Simulation summary

Compound, Space group, Method, B0 [GPa]
Y2CoGe4, #38, DFT (r2SCAN), 92
Ti4TcMn, #59, DFT (r2SCAN), 118